Compound & Symmetry & Case & Method & Remark & Result \\
\hline
VTe2 & - & free-standing 2D crystal, bilayer, 180° twist, Te on top of V & LDA & - & maximum local spin moment 0.744 Bohr magnetons \\
tetragonal ordered Ge0.5Si0.5O2 & #109 & - & PBEsol & - & unit-cell parameter a 6.096 Å; c-axis length 5.576 Å; volumetric mass density 5.280 g/cm3; mean nearest-neighbour distance 1.791 Å; average distance between Ge and its 6 nearest neighbours 1.877 Å \\
ordered Zr0.5Ti0.5Br & - & free-standing 2D crystal, bilayer, 180° twist, Br on top of Ti & r2SCAN & doubtful & electron work function 4.16 eV \\
CdCl2 & - & sheet & MS2 & - & E_vac − E_VBM 8.27 eV \\
orthorhombic CrMoNi6 & #25 & 1:1 superlattice & MACE-MPA-0 (machine-learned potential) & - & G_Hill 94.23 GPa; Young's modulus (Voigt–Reuss–Hill average) 246.5 GPa; ω_max(Γ) of the simulation cell 246.6 1/cm; Poisson's ratio (Voigt–Reuss–Hill average) 0.308; aggregate compressional wave velocity V_P 6.161 km/s; transverse acoustic velocity v_T in polycrystalline form 3.244 km/s \\
monoclinic Hf2Zr2CN3 & #12 & 2:2 superlattice & LDA & - & computed energy gap 0.00 eV \\
tetragonal Sr2Ca2As2O & #139 & 1:1 superlattice & PBEsol & - & m_h* (harmonic average over directions) 0.388 m₀ \\
rhombohedral ScGaO3 & #161 & - & r2SCANh & - & computed energy gap 5.50 eV \\